Compound  Space group  experimental value  Method  Remark  Result
cherepanovite (rhodium monoarsenide)  -  -  r2SCAN+rVV10  -  formation energy -0.54 eV/atom
CuFeHf2O6  R3  -  r2SCAN+U  the magnetic order is undecided  net magnetic moment 0.50 μB/atom
Ba5CuC2O2  Pm  -  r2SCAN+rVV10  the magnetic order is undecided  largest atomic moment 0.04 μB; magnetisation 0.02 T; size of the spin polarisation at Fermi level 17 %
Ti3Mn8Sn5(110) surface  Pm-3m  -  r²SCAN  -  surface energy 1.09 J/m2
CuGaO3  P2_1/c  -  r²SCAN  -  formation energy -1.31 eV/atom
Ga3Br5  Cm  -  r2SCAN+rVV10  -  density 4.06 g/cm³; energy above competing phases 24 meV/atom; cohesive energy 2.83 eV/atom
MgAuInS2  P3  -  r2SCAN+rVV10  -  volume 20.1 Å³/atom
CoNbF6  I4/m  -  r2SCAN+U  -  formation energy -2.90 eV/atom
Hf2CuSi3  Cmcm  -  r²SCAN  -  density 8.96 g/cm³; energy above competing phases 6 meV/atom; states at Fermi level 0.21 per eV per atom
anti-bixbyite beryllium nitride  -  density = 2.73 g/cm³ (cubic D5_3)  r2SCAN+rVV10  -  density 2.75 g/cm³; energy above competing phases -1242 meV/atom; cohesive energy 5.51 eV/atom
Hg2S2O7  P2  -  HSE06  -  theoretical least direct gap 4.37 eV; theoretical band gap with spin-orbit coupling 4.32 eV
NaBaTaReO6  F-43m  -  PBEsol  -  formation energy -2.42 eV/atom
K3MgHf2Ti2Te10  P-1  -  r²SCAN  -  bulk modulus 25 GPa
KNa2NiO2  I4/mmm  -  r²SCAN  the magnetic order is undecided  largest atomic moment 0.80 μB; magnetisation 0.00 T; lead of parallel spins over the best other order 0.0 meV per magnetic atom
rhombohedral sodium azide  -  -  r²SCAN  -  net magnetic moment 0.00 μB/atom
W2O5I2  C2/m  -  HSE06 with spin-orbit coupling  -  band gap with spin-orbit coupling in HSE06 0.74 eV; spin splitting at the valence edge in HSE06 0.000 meV; linear coefficient of the valence edge's spin splitting in HSE06 0.00 eV Å; share of Rashba's pattern in the valence edge's spins in HSE06 0.00 %; spin splitting at the conduction edge in HSE06 0.000 meV; linear coefficient of the conduction edge's spin splitting in HSE06 0.00 eV Å
ordered Hg0.5Cd0.5SiP2  I-4  -  r2SCAN+rVV10  -  density 4.88 g/cm³; energy above competing phases 4 meV/atom; cohesive energy 3.44 eV/atom
InNbF8  Pbcn  -  r2SCAN+rVV10  -  theoretical band gap 5.92 eV
CoAu2Te5  P-1  -  r2SCAN+rVV10  -  formation energy -0.09 eV/atom
Mn4VO10  P42/mnm  -  r2SCAN+U  -  volume 9.4 Å³/atom
NdRu2O5  Pnma  -  r²SCAN  -  density 7.68 g/cm³; energy above competing phases 35 meV/atom; states at Fermi level 0.17 per eV per atom
Ge2VN4  P6_3/mmc  -  r²SCAN  -  formation energy -0.39 eV/atom
V2MoO8  C2/m  -  r²SCAN  -  net magnetic moment 0.00 μB/atom
Ti10NbW2MoN14  P1  -  r²SCAN  -  formation energy -1.50 eV/atom